Calculated properties

compound & case & method & remark & binding energy Eb of the zirconium 3d5/2 level with respect to the vacuum level of the surface without adsorbates (calibrated to one measured line) [eV] \\
\hline
bare m-ZrO₂(1̄11) surface & surface Zr atom (bonded to 6 O, and to N of the adsorbate; 0.8 Å below the adsorbate-free surface's top heavy atom; one of 2 alike) beside intact adsorbed SiH2(NHtBu)2, coverage 0.75 per nm² & HSE06 ΔSCF on r2SCAN+rVV10 geometries & its lab check passed, but had no case like this; its calibration, in a metal, may not carry over; less sure for a transition metal in a compound & 186.70 \\